DFT results

ordered Mg0.5Zn0.5O in Pmmn, orthorhombic, [001] axis strained by +3.6%, remaining dimensions unchanged by GGA-PBE → strain energy Es 10.31 meV per atom, uniaxial stress σ (positive in tension) 9.265 GPa, reciprocal of the direction-averaged inverse hole effective mass 1.311 m_0
ordered AlSe0.5S0.5 in R3m, rhombohedral by LDA → min. optical phonon freq. at Γ (imag. as negative) 73.45 cm^-1
Ge2Ga2Se5 in P-3m1, trigonal by r²SCAN (remark: doubtful: it includes the strain energy of another functional's geometry) → E_form -0.35 eV atom⁻¹
ordered Ga0.5Al0.5P in P-4m2, tetragonal by GGA-PBE → min. optical phonon freq. at Γ (imag. as negative) 122.8 cm^-1
ordered CdS0.5Se0.5, 2D sheet by PBE0@PBE (remark: doubtful) → IP 5.64 eV
M'-YTaO4 in P2/c, monoclinic, (100) biaxial strain, ε = +1% by GGA-PBE → reciprocal of the direction-averaged inverse hole effective mass 1.901 m_0
ordered Sn0.25Si0.75O2 in C2/m, monoclinic, sheared by +3% between the [100] and [010] axes by rigid-ion Morse (force field) → strain energy Es 3.395 meV per atom, τ 3.953 GPa
ordered ZnS0.5Te0.5 in P3m1, trigonal, -2.25% uniaxial strain parallel to [1-100] by HSE06@PBE → computed energy gap 0.94 eV [observed: unstrained ZnS0.5Te0.5 (alloy): band gap = 2.36 eV]